Simulation summary

According to r2SCAN+rVV10, AsTe2 (P2_1, #4) has an energy spacing of the two uppermost valence bands of 0.02 eV.